Calculated properties

[hybrid DFT (HSE06)] 4H-SiC in P63mc, S on C's site next to vanadium (V, which isn't a vacancy) on Si's site, 4H polytype, charge +1, spin 1, on the quasi-cubic site of C and the quasi-cubic site of Si, about C3v symmetry, nucleus: Si with 3 C at 1.84 to 1.85 Å and 1 S at 2.18 Å, 3.73 Å from the atom with the most spin, mean of 3 alike (remark: the isotropic part lacks core polarization): isotropic part of the ²⁹Si hyperfine tensor = -5.13 MHz, silicon-29 dipolar hyperfine coupling constant (A∥ − A_iso)/2 = -0.80 MHz